First-principles data

- interstitial F in amorphous Ga-Zn-O with an Ga/Zn atomic ratio of 2/1, site where it relaxes to a fluoride ion in charge state -1, F coordinated to two Zn atoms at 1.87 and 2.02 Å, EF at the CBM, relative to ½F2: DD-PBE0 (remark: a learned potential made the glass; not checked against measurements; one site in one model; includes a lasting rearrangement of the glass) formation energy at charge -1 -5.18 eV
- clean GaAs(111)A-2×2, reaction AsH2C(CH3)3(g) → AsHC(CH3)3* + H* (dissociative adsorption; AsHC(CH3)3 goes to the Ga atom and H to the As atom) at two bonded surface atoms (bare Ga and bare As), 1.66 nm² cell: rev-vdW-DF2//r2SCAN+rVV10 (remark: r2SCAN+rVV10 missed its lab check on barriers) energy barrier measured from the adsorbed state 1.12 eV, transition-state energy relative to the separated reactants 0.53 eV, activation energy of the reverse reaction 0.91 eV, overall reaction barrier, maximum energy rise from any state to a subsequent state 1.12 eV